DFT results

compound	system	theory	remark	quadrupole interaction constant C_Q of the ⁷¹Ga nucleus [MHz]
amorphous InGaZnO4	Ga atom (bonded to 5 O; 3.28 Å from the defect) at an O vacancy holding two H (charge 0; as two H on metals; the missing O was bonded to 2 In and 1 Ga; nearest metals In at 2.0 Å, Ga at 2.0 Å, In at 2.9 Å, Ga at 3.6 Å and Ga at 3.9 Å)	HSE06 on r2SCAN geometries	such values missed their lab check; a learned potential made the glass; includes a lasting rearrangement of the glass	13.7